r2SCAN ΔSCF on r2SCAN+rVV10 geometries run on amorphous Al₂O₃ with a surface OH density of 7.2 nm⁻², O atom (bonded to H and C; donating an H bond to O) of intact adsorbed hexafluoroacetylacetone (enol), at a coverage of 0.90/nm² (remark: its lab check passed, but had no case like this; one small patch, and a learned potential made the glass; the surface is metastable, as it has a lower form) finished: EB(O 1s) (adsorbate-free surface E_vac = 0, calibrated to one experimental line) = 538.90 eV, O 1s CLS relative to the substrate component = 2.87 eV, O 1s initial-state shift vs. the substrate line = 2.72 eV, O 1s final-state shift vs. the substrate line = 0.15 eV
HSE run on ferroelectric orthorhombic hafnium oxide, strontium at the hafnium position, most favourable atomic arrangement for each defect charge (remark: not checked against measurements) finished: lowest eigenvalue of the elastic dipole tensor in charge state -2, with the Fermi level at the VBM (positive for lattice expansion) = 14.8 eV, second-largest principal value of the elastic dipole tensor Pij at q = -2 with the Fermi level at the valence band edge (positive sign for expansion) = 21.1 eV, largest eigenvalue of the defect force-dipole tensor at charge -2, with the Fermi level at the valence band edge (positive when the defect expands the lattice) = 27.1 eV